Simulation summary

- PbMgO₃ (#161), (112̄6) face: DFT (r2SCAN) (remark: may be polar) surface energy γ 1.4 J/m^2
- Sc4CoRu3 (I4/mmm), (211) surface: DFT (r2SCAN) surface energy γ 2.1 J/m^2
- Au₂SnSe₃ (#9), (111̄) face: r2SCAN+rVV10 (remark: perhaps lowered by a distortion) surface energy γ 0.4 J/m^2
- B2 ScZn (#221), (211) face: r2SCAN+rVV10 surface energy γ 1.7 J/m^2
- Pr₂MgSi₂ (#127), (211) face: DFT (r2SCAN) surface energy γ 1.2 J/m^2
- Sn₁₆SeS₃₁ (#160), (112̄0) face: DFT (r2SCAN) (remark: perhaps lowered by a distortion) surface energy γ 0.5 J/m^2
- In₈Rh(PF₆)₇F₆ (#1), (101̄) face: DFT (r2SCAN) (remark: perhaps lowered by a distortion) surface energy γ 0.1 J/m^2
- Sc₃IrC₄ (#12), (010) face: DFT (r2SCAN) surface energy γ 2.0 J/m^2